According to r2SCAN+rVV10, CuNi4AlP (P4/mmm) (on the lattice of PdNi4AlP) has a density of electronic states g(E) within roughly 0.2 eV on either side of the Fermi level of 0.421 states/eV per atom. According to HISS, Ta₂TiVC₄ (Pmm2) has a density of electronic states g(E) within roughly 0.2 eV on either side of the Fermi level of 0.509 states/eV per atom. At the PBEsol level, LiNiP (P4/nmm) shows a density of electronic states g(E) within roughly 0.2 eV on either side of the Fermi level of 0.674 states/eV per atom, a ħω_p (directional average) of 5.276 eV, a bare in-plane plasma frequency ωp,ab of 5.720 eV, a c-axis Drude plasma frequency of 4.249 eV, a ⟨ρλ⟩ (orientational average) of 8.362 10⁻¹⁶ Ω m² and a product of resistivity and electron mean free path in the ab plane of 7.025 10⁻¹⁶ Ω m². According to HISS, LaScPt₂Zn (I4̄m2) has a density of electronic states g(E) within roughly 0.2 eV on either side of the Fermi level of 0.490 states/eV per atom.